First-principles data

ωB97X-D3(BJ) run on gaseous TiCp2⁺, doublet, cation of: bis(cyclopentadienyl)titanium finished: ZPVE = 4.654 eV
ωB97X-D3(BJ) run on gaseous SiMe2(NH2)⁻, singlet, anion of: amidodimethylsilicon finished: ZPVE = 2.654 eV